{"compound": "RhPt5", "space_group": "P4/mmm, no. 123", "method": "r²SCAN", "bulk modulus [GPa]": 262}
{"compound": "Y4Bi2AsTe", "space_group": "P2/m, no. 10", "method": "r2SCAN+rVV10", "4d orbital population per Y atom (occupied states)": 2.0, "6s orbital population per Bi atom (occupied states)": 1.6, "DOS-weighted average of E − E_F over occupied Bi 6s states [eV]": -11.24, "6p orbital population per Bi atom (occupied states)": 3.9, "DOS-weighted average of E − E_F over occupied Bi 6p states [eV]": -2.66, "4s orbital population per As atom (occupied states)": 1.5}
{"compound": "Nb4GaC2", "space_group": "R-3m, no. 166", "method": "r²SCAN", "free-carrier plasma frequency [eV]": 4.43, "Fermi velocity v_F (rms) [×10⁵ m/s]": 4.97, "resistivity–mean free path product (ρλ) [×10⁻¹⁶ Ω m²]": 14.1, "lowest plasma frequency ω_p [eV]": 4.39, "plasma frequency along the direction where it is highest [eV]": 4.52, "resistivity scaling figure of merit ρλ for the best axis [×10⁻¹⁶ Ω m²]": 13.7}
{"compound": "Mg8Rh2In", "space_group": "C2/m, no. 12", "method": "r²SCAN", "Fermi-level density of states [per eV per atom]": 0.30}
{"compound": "KAgTeI6", "space_group": "P312", "method": "r2SCAN+rVV10", "electric field gradient V_zz at K [×10²¹ V/m²]": -0.32, "EFG asymmetry (K)": 0.00, "magnitude of C_Q(K) [MHz]": 0.467, "highest K NQR frequency [MHz]": 0.234, "electric field gradient V_zz at Ag [×10²¹ V/m²]": 0.27, "EFG asymmetry (Ag)": 0.00}
{"compound": "ClF3", "space_group": "Pnma, no. 62", "lab value": "density = 2.53 g/cm³ (solid, 153 K)", "method": "r2SCAN+rVV10", "energy above the ground-state hull [meV atom⁻¹]": 0.0, "E_coh per atom [eV atom⁻¹]": 1.73, "density [g cm⁻³]": 2.78}
{"compound": "Ca3Pt3Tl2Pb", "space_group": "Amm2", "method": "r²SCAN", "imaginary part of the dielectric constant due to interband transitions at 3 eV": 10, "imaginary part of the dielectric constant due to interband transitions at 5 eV": 6.3}
{"compound": "ZnIn2GeN4", "space_group": "I-42m, no. 121", "method": "r2SCAN+SOC", "valence-band spin-splitting energy [meV]": 0.00, "conduction-band spin splitting [meV]": 0.00}
{"compound": "SrMgGe2O6", "space_group": "C2/c, no. 15", "method": "r²SCAN", "conduction-band effective mass at 4° from the c axis [m₀]": 0.35, "electron mass parallel to the b-axis [m₀]": 0.47, "electron effective mass at 4° from the normal to the bc plane [m₀]": 0.48}
{"compound": "Ca2Ni3Ge2", "space_group": "C2/m", "method": "r²SCAN", "resistivity × MFP, worst axis [×10⁻¹⁶ Ω m²]": 111}
{"compound": "La7Co2Ag2", "space_group": "Imm2, no. 44", "method": "r²SCAN", "color coordinate L*": 82, "colour parameter a*": 1, "color parameter b*": 3, "C*_ab": 3}
{"compound": "CaLaMgZn", "space_group": "P4mm, no. 99", "method": "r²SCAN", "remark": "metallic, and in good metals electrons carry most of the heat", "Pugh's ratio B/G": 2.15, "v_l [km s⁻¹]": 3.72, "transverse wave speed c_T [km s⁻¹]": 1.99, "Debye velocity [km s⁻¹]": 2.23, "θ_D [K]": 217, "minimal lattice thermal conductivity (k_min) [W m⁻¹ K⁻¹]": 0.46}